ωB97X-D3(BJ) gives gaseous RuCp(dmpd)⁻ (doublet, rearranged, anion of: (cyclopentadienyl)(2,4-dimethylpentadienyl)ruthenium) (remark: the ion is at best metastable) a shortest Ru-C distance of 2.045 Å.

ωB97X-D3(BJ) predicts that gaseous Ru(allyl)Br(CO)3⁺ (doublet, cation of: (allyl)bromotricarbonylruthenium) has a shortest Ru-C distance (center to ligand) of 1.981 Å, a longest Ru-C distance (center to ligand) of 2.261 Å, a Ru-Br distance of 2.395 Å, a smallest Br-Ru-C angle of 85 degrees, a largest Br-Ru-C angle of 105 degrees and a Br-Ru-allyl angle of 137 degrees.

ωB97X-D3(BJ) predicts that gaseous Ru(C4H6)(CO)⁻ (doublet, anion of: (butadiene)(carbonyl)ruthenium) has a shortest Ru-C distance (center to ligand) of 1.828 Å, a longest Ru-C distance (center to ligand) of 2.178 Å and a C-Ru-C4H6 angle of 136 degrees.

ωB97X-D3(BJ) predicts that gaseous Ru(CO)3(NH3) (name: amminetricarbonylruthenium) has a shortest Ru-C distance (center to ligand) of 1.850 Å, a longest Ru-C distance (center to ligand) of 1.904 Å, a Ru-N distance of 2.206 Å, a smallest C-Ru-C angle of 89 degrees, a largest C-Ru-C angle of 141 degrees and a smallest C-Ru-N angle of 93 degrees.

PBE0-D3(BJ) predicts that gaseous [RuCp(CO)2]2 has a shortest Ru-C distance (centre to ligand) of 1.850 Å, a longest Ru-C distance (centre to ligand) of 2.289 Å, an intrinsic atomic orbital charge on the central Ru of 0.60 e, a Bader charge on the central Ru of 0.71 e and a distance between the two central atoms of 2.721 Å.

ωB97X-D3(BJ) predicts that gaseous Ru(C2H4)(CO) (name: carbonyl(ethylene)ruthenium) (remark: a ground state's spin is unsure) has a shortest Ru-C distance (center to ligand) of 1.768 Å, a longest Ru-C distance (center to ligand) of 2.050 Å and a C-Ru-C2H4 angle of 92 degrees.

ωB97X-D3(BJ) gives gaseous RuCpH⁺ (doublet, cation of: (cyclopentadienyl)hydridoruthenium) a shortest Ru-C distance (center to ligand) of 2.094 Å, a longest Ru-C distance (center to ligand) of 2.291 Å, a Ru-H distance (center to ligand) of 1.586 Å and a Cp-Ru-H angle of 112 degrees.

ωB97X-D3(BJ) predicts that gaseous Ru(CO)3(OH2) (name: aquatricarbonylruthenium) has a shortest Ru-C distance (center to ligand) of 1.832 Å, a longest Ru-C distance (center to ligand) of 1.907 Å, a Ru-O distance (center to ligand) of 2.211 Å, a smallest C-Ru-C angle of 88 degrees, a largest C-Ru-C angle of 141 degrees and a smallest C-Ru-O angle of 94 degrees.